First-principles data

amorphous SiO2 on single-layer MoS2, Mo atom (bonded to 5 S at 2.35 to 2.39 Å; 4.1 Å from the defect's centre; 3.0 Å into the monolayer MoS2 from the other interface) at an S vacancy with added 2 F (charge -1; spin moment 1 μB; 0.7 Å into the monolayer MoS2 from the interface) in a stack by HSE06 ΔSCF on HSE06+D3(BJ) geometries (remark: atoms' shifts narrowly missed their lab check; one small model of the interface; the mean of any spin-split line; includes a wider rearrangement of the stack; atoms move off their sites) → Mo 3d chemical shift relative to the same atom in the absence of the defect -0.77 eV
wurtzite gallium(III) nitride (space group P63mc), complex formed by a P-on-N substitution and Be in an interstitial position, charge +2, atom: Ga with 3 N at 1.89 to 2.03 Å, 1 P at 2.20 Å and 1 Be at 2.59 Å, 2.2 Å from the defect by r2SCAN → ground-state Bader charge of Ga 1.41 e, Bader charge difference Δq of Ga (defective minus pristine crystal) -0.20 e
vapor-phase conversion of WH(O)Cl3 and AlH3 into WH2(O)Cl2 and AlH2Cl by exchange of ligands by PW6B95-D3(BJ)//ωB97X-D3(BJ) (remark: not checked against measurements) → Δ_rH(298 K) -88.3 kJ/mol
cubic yttrium(III) oxide, Zn-on-Y substitution, charge 0, spin 1/2, on the Y site with 6 O at a mean 2.28 Å, about C1 symmetry, nucleus: Y with 6 O at 2.22 to 2.33 Å, 2.33 Å from the atom with the most spin by HSE06 (remark: a lower, rearranged state exists) → Voronoi spin population of the atom -0.007 electrons, net s-electron spin within the atom's projector augmented-wave sphere -0.001 electrons, p-orbital spin population in the atom's PAW sphere -0.005 electrons, atomic d spin population ρ_d (PAW sphere) -0.008 electrons